Simulation summary

AuBaF6 (P-1) by r²SCAN -> elastic constant (C44) 32.7 GPa, elastic constant (C55) 25.9 GPa, elastic constant (C66) 29.6 GPa, elastic constant (C14) 11.6 GPa, elastic constant (C15) -1.4 GPa, elastic constant (C16) 1.0 GPa
NbCuF6 (P-31c) by r²SCAN -> electron mass (in the ab plane) 5.7 m_e, electron mass (along c) 11 m_e
NiCu5S4 (Pmmn) by r²SCAN -> volume 16 Å³/atom
CrMnTl2S4 (Fddd) by HSE -> calculated band gap 1.4 eV
AlMnSr2Se5 (Cmc21) by r2SCAN+rVV10 -> density 4.82 g/cm³
Zr2B (R-3m) by r²SCAN -> shear modulus 64.7 GPa, Young's modulus 165 GPa, Poisson ratio 0.28, density 6.28 g/cm³, hydrostatic bulk modulus 124 GPa, universal anisotropy index 1.6
PbB4O7 (Pmn21) by r2SCAN shifted to the HSE06 gap + SOC -> refractive index at long wavelengths 1.91, electronic permittivity 3.66, refractive index at 589 nm 1.94, birefringence at long wavelengths 0.005, birefringence at 589 nm 0.006, Abbe number 45; vs expt.: refractive index = 1.915 (at 589 nm, lower of two listed indices)
Ce3K4S8 (R-3m) by r2SCAN+rVV10 shifted to the HSE06 gap -> refractive index at long wavelengths 2.22, electronic permittivity 4.92, refractive index at 589 nm 2.53, birefringence at long wavelengths 0.227, birefringence at 589 nm 0.434, onset of direct absorption at 1 per μm 2.25 eV
Rh4ZrSc3 (R-3m) by r²SCAN -> colour CIELAB (L*) 70, colour CIELAB (a*) 7, colour CIELAB (b*) 11, colour CIELAB (C*) 13
Au2La4N (I4/mmm) by r²SCAN -> reflectance (450 nm) 45 %, reflectance (550 nm) 53 %, reflectance (633 nm) 55 %, reflectance (650 nm) 53 %
CaSr2F7 (C2/m) by r²SCAN -> gap slope with pressure 5.6 meV/GPa, calculated gap slope with log volume -0.44 eV, calculated least direct gap slope with log volume -0.50 eV, log moment slope with log volume 0.05, hydrostatic bulk modulus 78.1 GPa
In3RhNi2Y3 (P-62m) by r²SCAN -> interband ε2 (3 eV) 11, interband ε2 (5 eV) 6.1